First-principles data

## AlZr2N [R-3m], neutral Al(Zr) defect, vs. pure elements, 52 atoms/cell
optB88-vdW results
remark: doubtful: it includes the strain energy of another functional's geometry
defect formation enthalpy ΔH_f: 1.92 eV

## Ni2Ca3Sr5S12 [R32]
DFT-LDA results
remark: doubtful: it includes the strain energy of another functional's geometry
formation energy: -1.75 eV/atom

## BaVS3 [Cmc21], (110) surface, 5.7 Å film
HISS results
maximum site-projected spin moment: 1.193 Bohr magnetons

## Au2SbTe [R-3m]
MACE-MPA-0 (machine-learned potential) results
remark: without LO-TO splitting
highest Γ-point phonon frequency: 108 1/cm

## Ga2Te5 [Cmc21], ultrathin sheet, 1L
r²SCAN+D3(BJ) results
remark: doubtful
directionally averaged hole effective mass (harmonic mean): 0.475 m_e

## orthorhombic Cu2GeSe3(010), 11.7 Å thick
DFT-LDA results
workfunction: 4.99 eV

## CoAl3Mo2Ti6 [Cmmm]
r²SCAN results
formation energy: -0.38 eV/atom

## kesterite SnCu2MgSe4, S(Se) defect, 1 out of 16
r²SCAN results
unit-cell edge length a: 5.740 Å
cell length c: 11.55 Å
average nearest-neighbor distance at the 4-coordinate dopant site: 2.379 Å
per-atom volume change ΔV/V_0: -0.932 %